r²SCAN+U+rVV10 gives CoRe2O8·4H2O (space group P-1, No. 2) a μ_0M_s of 0.14 T.

r²SCAN gives Ba2CsO5Pu (space group Immm, No. 71) a μ_0M_s of 0.19 T.

r²SCAN gives Ru5Si3 (space group Cm) a μ_0M_s of 0.020 T and a spin polarisation P(EF) of -6 %.

r²SCAN gives V2Ni3Rh3 (space group Pmmm) a μ_0M_s of 0.066 T and a spin polarisation P(EF) of -77 %.